First-principles data

| Compound | Symmetry | System | Functional | Remark | Result |
|---|---|---|---|---|---|
| acid dissociation [CoCl<sub>2</sub>(H<sub>2</sub>O)<sub>4</sub>]⁺ ⇌ [CoCl<sub>2</sub>(OH)(H<sub>2</sub>O)<sub>3</sub>] + H⁺ in water | - | - | PBE0-D3(BJ)/SMD//B3LYP-D4 with no outer waters and a literature proton hydration energy | the same calculation in ωB97M-V/SMD missed its lab check; the method's mean absolute error on like measurements is 4.1 log units; a closed shell was kept, though an open one is lower | pK_a at 25 °C 2.3 |
| gas-phase reaction Ti(NHtBu)(NMe2)3 → Ti(NH2)(NMe2)3 + Me2C=CH2 | - | - | transition-state theory on r²SCAN-D4//PBE0-D3(BJ) | not checked against measurements | log10 of the high-pressure-limit unimolecular rate constant k∞ in s⁻¹ at 200 °C -16.8; log10 of the high-pressure-limit unimolecular rate constant k∞ in s⁻¹ at 300 °C -11.6; log10 of the high-pressure-limit unimolecular rate constant k∞ in s⁻¹ at 400 °C -7.9 |
| α-cristobalite SiO2(101) with 4.9 single silanols per nm² | - | reaction O-HfBr3* + H2O → O-HfBr2(OH)* + HBr (co-reactant's ligand exchange; following O-H* + HfBr4 → O-HfBr3* + HBr; the grafted Hf is bonded to one O and one OH of the surface), 1.63 nm² cell | transition-state theory on RPBE//r²SCAN+rVV10 | r2SCAN+rVV10 missed its lab check on barriers; the products lie above the transition state | log10 of the number of barrier crossings per second per free site from the gas at 1 Torr, 200 °C 0.3; log10 of the number of barrier crossings per second per free site from the gas at 1 Torr, 300 °C 0.8; log10 of the number of barrier crossings per second per free site from the gas at 1 Torr, 400 °C 1.2; lg(k/s⁻¹), adsorbed state → TS, at 100 °C 4.4; lg(k/s⁻¹), adsorbed state → TS, at 200 °C 6.5; lg(k/s⁻¹), adsorbed state → TS, at 300 °C 7.8 |
| an interstitial O2 molecule in amorphous In-Ga-Zn oxide (In:Ga:Zn = 1:1:2) | - | at a site beside a void where it rests at charge 0 as a triplet O2 molecule, with O bonded to no metal, and O bonded to no metal, Fermi level at the conduction band minimum, against O2 gas | HSE06 (relaxed in HSE06) | a learned potential made the glass; not checked against measurements, and a related check on crystals missed; without dispersion; one site in one model | defect formation energy, q = 0 1.30 eV; defect formation energy, q = -1 0.69 eV; defect formation energy, q = -2 0.57 eV |
| La-substituted wurtzite Al<sub>0.67</sub>Sc<sub>0.33</sub>N (16.7% cation-site substitution) | - | (0001) film, -3% epitaxial strain, one Al<sub>24</sub>Sc<sub>16</sub>La<sub>8</sub>N<sub>48</sub> SQS supercell | r²SCAN+rVV10 | - | cell volume divided by the number of cation sites 25.43 Å³; ratio of the c to the a lattice parameter 1.613; u<sub>avg</sub> (wurtzite internal parameter) 0.3850; average in-plane normal stress, (σ<sub>1</sub> + σ<sub>2</sub>)/2, tension positive -5.9 GPa |
| amorphous TiO<sub>2</sub> with 4.1 OH per 100 Å² of surface | - | reaction MoCl5 → MoCl4* + Cl* (with one of the surface's O pulled off it and onto the Mo), 1.46 nm² of surface per supercell | rev-vdW-DF2//r²SCAN+rVV10 | not checked against measurements; one patch of a glass that a learned potential made; other bonds change too | ΔE<sub>r</sub> for forming the adsorbed products from the non-interacting reactants -1.75 eV |
| β-Si<sub>3</sub>N<sub>4</sub>(0001) functionalized with NH<sub>2</sub> at 6.0/nm² and NH at 6.0/nm² | - | band of the twist of NH2 bonded to Hf and Si (mixed with the rock of NH2 bonded to Hf and Si; 2 modes per cell) at the reacting site after the step N-H* + Hf(OMe)4 → N-Hf(OMe)3* + MeOH, computational cell 1.5 nm² in area | r²SCAN+rVV10 | not checked against measurements; the product may have lower forms | per-cell infrared absorption intensity for light polarized normal to the surface 8.6 km/mol |
| zinc-blende Al<sub>0.67</sub>Sc<sub>0.33</sub>N co-doped with 2.08% Mg on the cation sublattice and 2.08% O on the anion sublattice | - | σ = 0, single SQS configuration, Al<sub>31</sub>Sc<sub>16</sub>MgN<sub>47</sub>O | HSE06 on r²SCAN+rVV10 geometries | not checked against measurements | highest occupied level relative to that of the wurtzite phase, aligned at the anions -0.14 eV; CBM offset from the wurtzite phase with alignment at the anions -0.82 eV |
| clean amorphous InGaZnO<sub>4</sub> surface | - | Cl atom (bonded to Zr, and to Ga of the surface) of intact adsorbed ZrCl4, coverage 0.86 × 10¹⁴ cm⁻² | r²SCAN on r²SCAN+rVV10 geometries | one small patch, and a learned potential made the glass | ground-state partial charge on Cl from Bader analysis -0.62 e; Bader charge on core-ionised Cl, counting the hole's positive charge 0.05 e; extra electrons in the adsorbate's Bader volumes with the core hole relative to the ground state (overestimate of charge transfer) 0.20 |
| gallium zinc oxide (amorphous, 1 Ga per 1 Zn) | - | O atom (neighbours Ga at 1.83 Å (which has 4 O), Zn at 1.94 Å (4 O), Zn at 2.02 Å (4 O); 3.4 Å from the defect) at an O vacancy (charge 0; the missing O was bonded to 1 Ga and 3 Zn; nearest metals Ga at 1.6 Å, Zn at 1.8 Å, Zn at 2.5 Å, Zn at 2.7 Å and Ga at 3.6 Å) | r²SCAN ΔSCF | not checked against measurements; a learned potential made the glass | O 1s BE shift vs. mean O BE of the defect-free film -1.11 eV |
| cobalt disilicide (CoSi<sub>2</sub>) | Fm-3m, #225 | diffusion of interstitial ruthenium | r²SCAN | - | Q<sub>Bader</sub>(Ru), lowest-energy state -0.80 e; μ(Ru) in the lowest-energy state 0.0 μ_B; ground-state relaxation volume 8.7 Å³; nearest ruthenium-silicon separation in the lowest-energy state 2.44 Å; nearest ruthenium-cobalt separation in the lowest-energy state 2.63 Å |
| monolayer MoS2, after replacing 2.9 S per nm² by Cl | - | reaction S(surface) + HCl(g) + 1/2 H2(g) → Cl(surface) + H2S(g), 1.40 nm² cell | rev-vdW-DF2//r²SCAN+rVV10 | not checked against measurements | ΔE<sub>r</sub> averaged over coverage from 0 to this value 1.73 eV; mean energy of reaction for raising the coverage from 1.4 per nm² to this value 1.65 eV |
| the gas-phase dissociation RuH(CO)3⁻ → Ru(CO)3 + H⁻ | - | - | ωB97M-V//ωB97X-D3(BJ) | not checked against measurements; unsure, as CCSD(T) disagrees | energy change on dissociation at 0 K 3.96 eV |
| copper (Cu) | Fm-3m, #225 | W impurity on the (100) surface, W embedded in the topmost layer midway between steps, replacing one Cu, W–W spacing 7.6 Å parallel to the steps, which run along [011] between 11.4 Å terraces on non-reconstructed vicinal (9 -1 1) | r²SCAN+rVV10 on rescaled PBEsol geometries | relaxed with another moment than this method's | local magnetic moment on W 1.4 μ_B |
| amorphous HfO2 with 6.7 OH per nm² | - | reaction O-H* + Hf(OtBu)4 → O-Hf(OtBu)3* + tBuOH (Hf(OtBu)4 = tetrakis(tert-butoxo)hafnium) at a full inhibitor layer of acetylacetone (enol) (bound by Hacac + OH* → C5H7O2* + H2O; 3.3 per nm²), less one molecule per cell,, 1.19 nm² cell | ωB97M-V//r²SCAN+rVV10 | not checked against measurements; a surface atom is drawn up, over an unknown barrier; one patch of a glass that a learned potential made | ΔE<sub>r</sub> for forming the adsorbed products from the non-interacting reactants 0.54 eV; reaction energy from the separated reactants to the separated products 1.06 eV |
| the gas-phase ion-pair formation e⁻ + TiO → Ti⁺ + O⁻ + e⁻ | - | - | PBE0-D3(BJ)//ωB97X-D3(BJ) | not checked against measurements | thermochemical threshold at 0 K 11.97 eV |
| indium zinc oxide (amorphous, 1 In per 2 Zn) | - | O atom (bonded to 2 In and 2 Zn; 2.49 Å from the defect) at an O vacancy holding two H (charge 0; as two H on metals; the missing O was bonded to 2 In and 2 Zn; nearest metals Zn at 1.9 Å, In at 2.1 Å, In at 2.2 Å, Zn at 3.0 Å and Zn at 3.3 Å) | HSE06 on r²SCAN geometries | such values missed their lab check; a learned potential made the glass | electric quadrupole coupling constant C_Q of the O-17 nucleus 2.14 MHz |
| W<sub>45</sub>N<sub>30</sub>O<sub>25</sub> as a non-crystalline solid | - | melted and then quenched | GGA-PBEsol | not fully relaxed; a learned potential made the glass | density of states at the Fermi level 0.37 states/(eV atom) |
| out-diffusion of boron at the (110) face of molybdenum | - | 1.8 B atoms/nm², from the most stable subsurface site within 2.15 Å of the surface to the most stable surface site | RPBE on rescaled rev-vdW-DF2 geometries | not checked against measurements | overall electronic energy barrier (w/o ZPVE) 0.43 eV |
| SiHI3 adsorbed on Si-terminated ZrSi2(021) (axes c < a < b) | - | - | detailed balance with unit sticking on optB88-vdW//rev-vdW-DF2 | the same calculation in rev-vdW-DF2 missed its lab check on binding energies; some starts fell apart, so it may be short-lived | log10(k<sub>d</sub>/s⁻¹) for desorption at 200 °C 8.7; log10(k<sub>d</sub>/s⁻¹) for desorption at 300 °C 10.1; log10(k<sub>d</sub>/s⁻¹) for desorption at 400 °C 11.0 |
| the Al vacancy on Al-terminated L12 Al3Lu(110) | - | ideal cut, lowest-energy termination | GGA-PBEsol | the same calculation in r2SCAN missed its lab check on pure metals' adatoms; this ideal face wouldn't be stable in equilibrium | hopping barrier along [001] 0.66 eV; sum of formation and migration energies for diffusion along [001], stoichiometric composition at 300 °C 1.05 eV; E<sub>m</sub> along [001] (from the lowest metastable state on the path) 0.66 eV |
| Y-substituted wurtzite Ga<sub>0.75</sub>Sc<sub>0.25</sub>N (4.17% cation-site substitution) | - | σ = 0, single SQS configuration, Ga<sub>34</sub>Sc<sub>12</sub>Y<sub>2</sub>N<sub>48</sub> | HSE | not checked against measurements | static dielectric constant in the c-plane, strain-clamped 10.30; static relative permittivity ε<sub>r</sub> along c at constant strain 12.68 |
| the gas-phase reaction [GaMe2(OH)]2 → 2 GaMe2(OH) | - | - | CCSD(T)//PBE0-D3(BJ) | not checked against measurements | ΔH<sub>diss</sub> at 298 K 180.6 kJ/mol |
| dissociative electron ionisation of an isolated SiCl<sub>2</sub>(C<sub>2</sub>H<sub>4</sub>) molecule giving neutral SiCl(C<sub>2</sub>H<sub>4</sub>), Cl⁺ and 2 outgoing electrons | - | - | PBE0-D3(BJ)//ωB97X-D3(BJ) | not checked against measurements | thermochemical threshold at 0 K 17.49 eV |